Computed values

At the transition-state theory on HSE06-D3(BJ)//r2SCAN+rVV10 level, MoO2Cl2 adsorbed on a full inhibitor layer of (dimethylamino)trimethylsilane (bound by SiMe3(NMe2) + H* → SiC3H9* + C2H7N; 3.9 per nm²) on amorphous Ta2O5 with 4.7 OH per nm² (1.27 nm² cell, gas at 10 Pa) (remark: not checked against measurements; one patch of a glass that a learned potential made; the slab has a lower form; with estimated vibrations) shows a log10 of the equilibrium fractional coverage by the intact molecule, ignoring reactions (400 °C) of -9.3.

At the transition-state theory on optB88-vdW//r2SCAN+rVV10 level, MoO2Cl2 adsorbed on a full inhibitor layer of 1,2-ethanedithiol (bound by ethanedithiol + NH2* → C2H5S2* + NH3; 3.4 per nm²), less one molecule per cell, on amorphous Si₃N₄ with 4.3×10¹⁴ cm⁻² NH₂ and 4.3×10¹⁴ cm⁻² NH (1.16 nm² supercell, gas pressure 10 Pa) (remark: not checked against measurements; one patch of a glass that a learned potential made; the reference layer relaxed to a lower form; the slab has a lower form; with estimated vibrations) shows a log10 of the equilibrium fractional coverage by the intact molecule, ignoring reactions (400 °C) of -8.1.

At the transition-state theory on optB88-vdW//r2SCAN+rVV10 level, bis(diethylamino)silane adsorbed on a full inhibitor layer of (dimethylamino)trimethylsilane (bound by SiMe3(NMe2) → SiC5H14N* + ½ H2; 2.0 per nm²) on bare (110) face of tungsten (1.48 nm² supercell, gas pressure 10 Pa) (remark: not checked against measurements; it binds more strongly between the inhibitors; rates may be too high at low temperature; with estimated vibrations) shows a log10 of the equilibrium fractional coverage by the intact molecule, ignoring reactions (250 °C) of -7.7.

At the transition-state theory on rev-vdW-DF2//r2SCAN+rVV10 level, (benzene)(1,3-cyclohexadiene)ruthenium adsorbed on amorphous Al2O3 with 7.2 OH per nm² (1.11 nm² cell, gas at 10 Pa) (remark: not checked against measurements; includes a surface proton's move; one patch of a glass that a learned potential made; the slab has a lower form) shows a log10 of the equilibrium fractional coverage by the intact molecule, ignoring reactions (250 °C) of -6.7.

At the transition-state theory on HSE06-D3(BJ)//r2SCAN+rVV10 level, acetic acid adsorbed on a-MoO₃ surface (4.1 OH nm⁻²) representing the native oxide of molybdenum (1.46 nm² supercell, gas pressure 10 Pa) (remark: not checked against measurements; one patch of a glass that a learned potential made) shows a log10 of the equilibrium fractional coverage by the intact molecule, ignoring reactions (250 °C) of -5.1.

According to transition-state theory on rev-vdW-DF2//r2SCAN+rVV10, trichloro(cyclopentadienyl)hafnium adsorbed on a full inhibitor layer of acetic acid (bound by AcOH → C2H3O2* + ½ H2; 7.6 per nm²), less one molecule per cell, on bare Ru(0001) (1.57 nm² cell, gas at 10 Pa) (remark: not checked against measurements; with estimated vibrations) has a log10 of the equilibrium fractional coverage by the intact molecule, ignoring reactions (250 °C) of -11.5.

According to transition-state theory on ωB97M-V//r2SCAN+rVV10, (dimethylamino)dimethyl(octyl)silane adsorbed on amorphous SiO₂ with 4.1 OH/nm² (2.90 nm² supercell, gas pressure 10 Pa) (remark: not checked against measurements; crowded by its periodic images; one patch of a glass that a learned potential made; the slab has a lower form) has a log10 of the equilibrium fractional coverage by the intact molecule, ignoring reactions (250 °C) of -3.7.

At the transition-state theory on ωB97M-V//r2SCAN+rVV10 level, MoO2Cl2 adsorbed on a full inhibitor layer of (dimethylamino)trimethylsilane (bound by SiMe3(NMe2) + H* → SiC3H9* + C2H7N; 3.0 per nm²) on hydroxylated (1̄11) surface of monoclinic ZrO₂, with 4.5 bridging OH groups per nm² (1.33 nm² supercell, gas pressure 10 Pa) (remark: not checked against measurements; with estimated vibrations) shows a log10 of the equilibrium fractional coverage by the intact molecule, ignoring reactions (400 °C) of -11.1.